Simulation summary

compound & space group & system & functional & result & measured \\
\hline
La2Rh & No. 166 & (0001) biaxial strain, ε = -1.6% & HSE06 & lowest ω_opt(Γ) (< 0 if imaginary) 66.82 cm⁻¹ & - \\
BrINa4O & No. 107 & - & PBEsol & lowest ω_opt(Γ) (< 0 if imaginary) 57.00 cm⁻¹ & - \\
VPd2Au & P4/mmm & +1.5% uniaxial strain along [100] & PBEsol & lowest ω_opt(Γ) (< 0 if imaginary) 78.66 cm⁻¹ & - \\
moncheite (platinum ditelluride) & - & (0001) biaxial strain, ε = -2.4% & r2SCAN & lowest ω_opt(Γ) (< 0 if imaginary) 125.0 cm⁻¹ & - \\
Ca2IrN2Rh & No. 47 & in the Sr2IrRhN2 lattice & HSE06 & lowest ω_opt(Γ) (< 0 if imaginary) 55.51 cm⁻¹ & - \\
Al4BiNP2 & No. 25 & - & PBEsol & lowest ω_opt(Γ) (< 0 if imaginary) 40.27 cm⁻¹ & - \\
CInTi2 MAX phase & - & -2.25% [0001] uniaxial strain, lateral dimensions fixed & r2SCAN & lowest ω_opt(Γ) (< 0 if imaginary) 72.50 cm⁻¹ & - \\
CuPb2S3 & No. 71 & - & HSE12 & lowest ω_opt(Γ) (< 0 if imaginary) -41.92 cm⁻¹ & - \\
ZrTiNi2Ge4 & P4mm & at 15 GPa & MACE-MPA-0 (machine-learned potential) & lowest ω_opt(Γ) (< 0 if imaginary) 103.0 cm⁻¹ & - \\
Mg7S2Se3Te2 & No. 160 & - & PBEsol & lowest ω_opt(Γ) (< 0 if imaginary) 22.07 cm⁻¹ & - \\
Hf2TaN & Cmmm & - & PBEsol & lowest ω_opt(Γ) (< 0 if imaginary) 117.3 cm⁻¹ & - \\
tetragonal calcium tungsten oxide & - & (001) biaxial strain, ε = -0.75% & PBEsol & lowest ω_opt(Γ) (< 0 if imaginary) 73.21 cm⁻¹; average ε∞ 3.953; n_avg (long-wavelength limit, mean over directions) 1.988; birefringence Δn (ne − no) 0.024 & unstrained CaWO4 (I41/a): electronic permittivity = 3.4 (in the basal plane); unstrained CaWO4 (scheelite, I41/a): refractive index = 1.918 (at 589 nm), size of the birefringence = 0.016 (single crystal, at 589 nm) \\